First-principles data

With rev-vdW-DF2, we obtain for the reaction SiCl2OCH(CH2N(CH3)2)(CH3)* → SiClOCH(CH2N(CH3)2)(CH3)* + Cl* on Ni/Si-terminated NiSi(010) (axes b < a < c) (remark: the surface itself rearranges) a silicon-chlorine distance in the activated complex (bond being broken) of 2.50 Å, a ν‡ (magnitude of the imaginary frequency, fixed slab) of 147 1/cm, a total net Bader charge of the adsorbed species in the TS geometry of -0.71 e and a zero-point energy correction to the forward activation energy of -0.02 eV.